A surface Zr atom (bonded to 6 O, and to N of the adsorbate; 1.6 Å below the adsorbate-free surface's top heavy atom) beside intact adsorbed 1,2,4-triazole on hydroxylated monoclinic ZrO2(-111) surface (4.5 bridging OH/nm²) (adsorbed at an areal density of 0.75/nm²) was studied in PBEsol ΔSCF on r²SCAN+rVV10 geometries (remark: its lab check passed, but had no case like this; its calibration, in a metal, may not carry over; less sure for a transition metal in a compound), where its Zr 3d5/2 BE (vs. E_vac of the adsorbate-free surface, one-point calibration to experiment) equals 185.58 eV.